Calculated properties

HSE06 predicts that substitutional Zr on the Ti site (next to 1 Ru) in Ti4TaRu [C2/m] (1 of 24 replaced) has a density of states within about 0.4 eV of the Fermi level of 0.701 states/eV per atom.